Relaxed structures from a DFT study of CHCCCHO adsorbed on Ir(100)

They can include metastable forms and reference structures, such as a clean host or a free molecule. Learned potentials proposed many of the starting structures, and made any amorphous part.

A slab (C4H2Ir80O), relaxed in rev-vdW-DF2 with the first 48 atoms held:
87
Lattice="10.9144 0 0 0 10.9144 0 0 0 25" pbc="T T F"
Ir 0 0 6
Ir 2.729 0 6
Ir 5.457 0 6
Ir 8.186 0 6
Ir 0 2.729 6
Ir 2.729 2.729 6
Ir 5.457 2.729 6
Ir 8.186 2.729 6
Ir 0 5.457 6
Ir 2.729 5.457 6
Ir 5.457 5.457 6
Ir 8.186 5.457 6
Ir 0 8.186 6
Ir 2.729 8.186 6
Ir 5.457 8.186 6
Ir 8.186 8.186 6
Ir 1.364 1.364 7.929
Ir 4.093 1.364 7.929
Ir 6.822 1.364 7.929
Ir 9.55 1.364 7.929
Ir 1.364 4.093 7.929
Ir 4.093 4.093 7.929
Ir 6.822 4.093 7.929
Ir 9.55 4.093 7.929
Ir 1.364 6.822 7.929
Ir 4.093 6.822 7.929
Ir 6.822 6.822 7.929
Ir 9.55 6.822 7.929
Ir 1.364 9.55 7.929
Ir 4.093 9.55 7.929
Ir 6.822 9.55 7.929
Ir 9.55 9.55 7.929
Ir 0 0 9.859
Ir 2.729 0 9.859
Ir 5.457 0 9.859
Ir 8.186 0 9.859
Ir 0 2.729 9.859
Ir 2.729 2.729 9.859
Ir 5.457 2.729 9.859
Ir 8.186 2.729 9.859
Ir 0 5.457 9.859
Ir 2.729 5.457 9.859
Ir 5.457 5.457 9.859
Ir 8.186 5.457 9.859
Ir 0 8.186 9.859
Ir 2.729 8.186 9.859
Ir 5.457 8.186 9.859
Ir 8.186 8.186 9.859
Ir 1.368 1.357 11.809
Ir 4.092 1.37 11.815
Ir 6.81 1.367 11.801
Ir 9.546 1.362 11.81
Ir 1.368 4.081 11.82
Ir 4.099 4.093 11.823
Ir 6.836 4.099 11.837
Ir 9.553 4.102 11.817
Ir 1.353 6.823 11.828
Ir 4.09 6.815 11.815
Ir 6.821 6.812 11.807
Ir 9.548 6.844 11.829
Ir 1.348 9.53 11.834
Ir 4.082 9.551 11.809
Ir 6.813 9.553 11.794
Ir 9.551 9.551 11.815
Ir 2.729 0 13.637
Ir 10.913 0.007 13.629
Ir 2.73 2.72 13.64
Ir 5.455 2.72 13.638
Ir 2.733 5.457 13.634
Ir 5.46 5.46 13.643
Ir 2.753 8.188 13.64
Ir 5.451 8.189 13.627
Ir 8.128 8.229 13.613
Ir 5.455 10.911 13.633
Ir 8.173 10.909 13.625
Ir 0.011 2.697 13.697
Ir 8.159 2.679 13.704
Ir 0.047 5.484 13.711
Ir 0.022 8.24 13.743
Ir 8.172 5.491 13.803
C 9.479 4.526 15.138
C 9.535 3.119 15.22
C 9.759 5.85 15.337
O 10.436 8.041 15.795
H 9.574 2.582 16.174
C 9.863 6.978 16.189
H 9.461 6.968 17.214

A slab (C4H2Ir80O), relaxed in rev-vdW-DF2 with the first 48 atoms held:
87
Lattice="10.9144 0 0 0 10.9144 0 0 0 25" pbc="T T F"
Ir 0 0 6
Ir 2.729 0 6
Ir 5.457 0 6
Ir 8.186 0 6
Ir 0 2.729 6
Ir 2.729 2.729 6
Ir 5.457 2.729 6
Ir 8.186 2.729 6
Ir 0 5.457 6
Ir 2.729 5.457 6
Ir 5.457 5.457 6
Ir 8.186 5.457 6
Ir 0 8.186 6
Ir 2.729 8.186 6
Ir 5.457 8.186 6
Ir 8.186 8.186 6
Ir 1.364 1.364 7.929
Ir 4.093 1.364 7.929
Ir 6.822 1.364 7.929
Ir 9.55 1.364 7.929
Ir 1.364 4.093 7.929
Ir 4.093 4.093 7.929
Ir 6.822 4.093 7.929
Ir 9.55 4.093 7.929
Ir 1.364 6.822 7.929
Ir 4.093 6.822 7.929
Ir 6.822 6.822 7.929
Ir 9.55 6.822 7.929
Ir 1.364 9.55 7.929
Ir 4.093 9.55 7.929
Ir 6.822 9.55 7.929
Ir 9.55 9.55 7.929
Ir 0 0 9.859
Ir 2.729 0 9.859
Ir 5.457 0 9.859
Ir 8.186 0 9.859
Ir 0 2.729 9.859
Ir 2.729 2.729 9.859
Ir 5.457 2.729 9.859
Ir 8.186 2.729 9.859
Ir 0 5.457 9.859
Ir 2.729 5.457 9.859
Ir 5.457 5.457 9.859
Ir 8.186 5.457 9.859
Ir 0 8.186 9.859
Ir 2.729 8.186 9.859
Ir 5.457 8.186 9.859
Ir 8.186 8.186 9.859
Ir 1.378 1.378 11.838
Ir 4.094 1.378 11.828
Ir 6.809 1.367 11.816
Ir 9.548 1.35 11.796
Ir 1.37 4.099 11.817
Ir 4.112 4.092 11.832
Ir 6.827 4.093 11.818
Ir 9.547 4.092 11.805
Ir 1.359 6.822 11.82
Ir 4.088 6.807 11.824
Ir 6.809 6.811 11.82
Ir 9.55 6.83 11.804
Ir 6.826 9.545 11.8
Ir 9.555 9.55 11.812
Ir 1.362 9.554 11.818
Ir 4.087 9.55 11.806
Ir 8.197 2.716 13.617
Ir 8.19 5.465 13.622
Ir 2.725 8.202 13.634
Ir 5.463 8.21 13.633
Ir 8.187 8.188 13.634
Ir 10.904 8.189 13.636
Ir 2.729 10.9 13.642
Ir 5.46 10.873 13.633
Ir 8.186 10.905 13.633
Ir 10.904 10.91 13.636
Ir 5.525 2.61 13.706
Ir 10.851 2.698 13.697
Ir 2.769 5.549 13.748
Ir 5.5 5.542 13.699
Ir 10.877 5.477 13.699
Ir 2.725 2.683 13.791
C 1.726 3.996 15.133
C 0.331 4.078 15.222
O 5.418 4.042 15.319
C 3.055 4.287 15.313
C 4.216 3.566 15.676
H 10.706 4.127 16.173
H 4.218 2.8 16.46

A slab (C4H2Ir80O), relaxed in rev-vdW-DF2 with the first 48 atoms held:
87
Lattice="10.9144 0 0 0 10.9144 0 0 0 25" pbc="T T F"
Ir 0 0 6
Ir 2.729 0 6
Ir 5.457 0 6
Ir 8.186 0 6
Ir 0 2.729 6
Ir 2.729 2.729 6
Ir 5.457 2.729 6
Ir 8.186 2.729 6
Ir 0 5.457 6
Ir 2.729 5.457 6
Ir 5.457 5.457 6
Ir 8.186 5.457 6
Ir 0 8.186 6
Ir 2.729 8.186 6
Ir 5.457 8.186 6
Ir 8.186 8.186 6
Ir 1.364 1.364 7.929
Ir 4.093 1.364 7.929
Ir 6.822 1.364 7.929
Ir 9.55 1.364 7.929
Ir 1.364 4.093 7.929
Ir 4.093 4.093 7.929
Ir 6.822 4.093 7.929
Ir 9.55 4.093 7.929
Ir 1.364 6.822 7.929
Ir 4.093 6.822 7.929
Ir 6.822 6.822 7.929
Ir 9.55 6.822 7.929
Ir 1.364 9.55 7.929
Ir 4.093 9.55 7.929
Ir 6.822 9.55 7.929
Ir 9.55 9.55 7.929
Ir 0 0 9.859
Ir 2.729 0 9.859
Ir 5.457 0 9.859
Ir 8.186 0 9.859
Ir 0 2.729 9.859
Ir 2.729 2.729 9.859
Ir 5.457 2.729 9.859
Ir 8.186 2.729 9.859
Ir 0 5.457 9.859
Ir 2.729 5.457 9.859
Ir 5.457 5.457 9.859
Ir 8.186 5.457 9.859
Ir 0 8.186 9.859
Ir 2.729 8.186 9.859
Ir 5.457 8.186 9.859
Ir 8.186 8.186 9.859
Ir 1.378 1.362 11.796
Ir 4.093 1.369 11.812
Ir 6.814 1.363 11.804
Ir 9.551 1.361 11.805
Ir 1.351 4.106 11.838
Ir 4.089 4.091 11.818
Ir 6.821 4.087 11.82
Ir 9.544 4.098 11.817
Ir 1.351 6.822 11.829
Ir 4.093 6.815 11.806
Ir 6.836 6.816 11.824
Ir 9.551 6.84 11.832
Ir 1.361 9.537 11.816
Ir 6.833 9.537 11.82
Ir 4.098 9.555 11.8
Ir 9.55 9.555 11.818
Ir 0.013 0.01 13.617
Ir 2.738 0 13.633
Ir 5.455 0.001 13.634
Ir 8.178 0.004 13.622
Ir 2.733 2.718 13.636
Ir 5.454 2.718 13.636
Ir 2.743 5.457 13.642
Ir 5.441 5.454 13.634
Ir 2.77 8.189 13.633
Ir 5.433 8.191 13.633
Ir 0.031 2.664 13.697
Ir 8.166 2.691 13.699
Ir 8.094 5.497 13.748
Ir 8.102 8.228 13.699
Ir 0.118 8.253 13.706
Ir 0.045 5.453 13.792
C 9.648 4.453 15.133
C 9.566 3.058 15.222
C 9.355 5.781 15.313
O 9.6 8.144 15.32
C 10.075 6.943 15.678
H 9.516 2.517 16.172
H 10.841 6.944 16.461

A slab (C4H2Ir80O), relaxed in rev-vdW-DF2 with the first 48 atoms held:
87
Lattice="10.9144 0 0 0 10.9144 0 0 0 25" pbc="T T F"
Ir 0 0 6
Ir 2.729 0 6
Ir 5.457 0 6
Ir 8.186 0 6
Ir 0 2.729 6
Ir 2.729 2.729 6
Ir 5.457 2.729 6
Ir 8.186 2.729 6
Ir 0 5.457 6
Ir 2.729 5.457 6
Ir 5.457 5.457 6
Ir 8.186 5.457 6
Ir 0 8.186 6
Ir 2.729 8.186 6
Ir 5.457 8.186 6
Ir 8.186 8.186 6
Ir 1.364 1.364 7.929
Ir 4.093 1.364 7.929
Ir 6.822 1.364 7.929
Ir 9.55 1.364 7.929
Ir 1.364 4.093 7.929
Ir 4.093 4.093 7.929
Ir 6.822 4.093 7.929
Ir 9.55 4.093 7.929
Ir 1.364 6.822 7.929
Ir 4.093 6.822 7.929
Ir 6.822 6.822 7.929
Ir 9.55 6.822 7.929
Ir 1.364 9.55 7.929
Ir 4.093 9.55 7.929
Ir 6.822 9.55 7.929
Ir 9.55 9.55 7.929
Ir 0 0 9.859
Ir 2.729 0 9.859
Ir 5.457 0 9.859
Ir 8.186 0 9.859
Ir 0 2.729 9.859
Ir 2.729 2.729 9.859
Ir 5.457 2.729 9.859
Ir 8.186 2.729 9.859
Ir 0 5.457 9.859
Ir 2.729 5.457 9.859
Ir 5.457 5.457 9.859
Ir 8.186 5.457 9.859
Ir 0 8.186 9.859
Ir 2.729 8.186 9.859
Ir 5.457 8.186 9.859
Ir 8.186 8.186 9.859
Ir 1.371 1.356 11.821
Ir 4.098 1.359 11.8
Ir 6.824 1.363 11.796
Ir 9.553 1.367 11.809
Ir 1.367 4.097 11.817
Ir 4.105 4.106 11.801
Ir 6.83 4.105 11.81
Ir 9.554 4.087 11.828
Ir 1.363 6.831 11.82
Ir 4.078 6.81 11.831
Ir 6.819 6.818 11.819
Ir 9.558 6.805 11.825
Ir 6.815 9.542 11.804
Ir 1.363 9.555 11.825
Ir 4.072 9.568 11.837
Ir 9.557 9.563 11.824
Ir 5.477 -0.001 13.635
Ir 5.49 2.731 13.621
Ir 8.158 2.723 13.634
Ir 5.457 5.459 13.642
Ir 8.18 5.459 13.644
Ir 2.731 8.208 13.637
Ir 5.458 8.187 13.639
Ir 8.176 8.185 13.637
Ir 10.902 8.199 13.628
Ir 8.153 10.909 13.631
Ir 2.775 0.013 13.705
Ir 2.886 2.717 13.651
Ir 10.812 2.687 13.718
Ir 10.831 10.885 13.692
Ir 2.733 5.498 13.787
Ir 10.881 5.511 13.772
C 1.534 2.882 15.119
C 1.381 4.278 15.124
O 1.214 0.481 15.312
C 1.327 5.612 15.373
C 0.761 1.758 15.563
H 1.338 6.239 16.263
H 0.065 1.81 16.408

A slab (C4H2Ir80O), relaxed in rev-vdW-DF2 with the first 48 atoms held:
87
Lattice="10.9144 0 0 0 10.9144 0 0 0 25" pbc="T T F"
Ir 0 0 6
Ir 2.729 0 6
Ir 5.457 0 6
Ir 8.186 0 6
Ir 0 2.729 6
Ir 2.729 2.729 6
Ir 5.457 2.729 6
Ir 8.186 2.729 6
Ir 0 5.457 6
Ir 2.729 5.457 6
Ir 5.457 5.457 6
Ir 8.186 5.457 6
Ir 0 8.186 6
Ir 2.729 8.186 6
Ir 5.457 8.186 6
Ir 8.186 8.186 6
Ir 1.364 1.364 7.929
Ir 4.093 1.364 7.929
Ir 6.822 1.364 7.929
Ir 9.55 1.364 7.929
Ir 1.364 4.093 7.929
Ir 4.093 4.093 7.929
Ir 6.822 4.093 7.929
Ir 9.55 4.093 7.929
Ir 1.364 6.822 7.929
Ir 4.093 6.822 7.929
Ir 6.822 6.822 7.929
Ir 9.55 6.822 7.929
Ir 1.364 9.55 7.929
Ir 4.093 9.55 7.929
Ir 6.822 9.55 7.929
Ir 9.55 9.55 7.929
Ir 0 0 9.859
Ir 2.729 0 9.859
Ir 5.457 0 9.859
Ir 8.186 0 9.859
Ir 0 2.729 9.859
Ir 2.729 2.729 9.859
Ir 5.457 2.729 9.859
Ir 8.186 2.729 9.859
Ir 0 5.457 9.859
Ir 2.729 5.457 9.859
Ir 5.457 5.457 9.859
Ir 8.186 5.457 9.859
Ir 0 8.186 9.859
Ir 2.729 8.186 9.859
Ir 5.457 8.186 9.859
Ir 8.186 8.186 9.859
Ir 1.375 1.377 11.82
Ir 4.093 1.359 11.818
Ir 6.819 1.377 11.816
Ir 9.556 1.36 11.8
Ir 1.379 4.098 11.824
Ir 4.094 4.074 11.832
Ir 6.808 4.092 11.828
Ir 9.55 4.099 11.806
Ir 1.364 6.827 11.82
Ir 4.087 6.817 11.817
Ir 6.808 6.808 11.838
Ir 9.546 6.824 11.818
Ir 9.55 9.545 11.812
Ir 1.356 9.551 11.804
Ir 4.094 9.554 11.805
Ir 6.835 9.553 11.796
Ir 8.195 -0.001 13.633
Ir 8.228 2.726 13.633
Ir 10.89 2.723 13.633
Ir 8.2 5.457 13.642
Ir 10.898 5.461 13.634
Ir 8.19 8.197 13.636
Ir 10.911 8.196 13.636
Ir 2.721 10.911 13.622
Ir 5.47 10.904 13.617
Ir 10.912 10.913 13.633
Ir 2.645 2.687 13.7
Ir 5.576 2.661 13.705
Ir 2.637 5.417 13.748
Ir 2.709 8.224 13.698
Ir 5.488 8.251 13.697
Ir 5.502 5.462 13.792
C 4.192 6.464 15.135
C 4.109 7.859 15.223
O 4.146 2.772 15.319
C 3.899 5.135 15.312
C 4.621 3.975 15.676
H 4.059 8.401 16.172
H 5.387 3.975 16.459
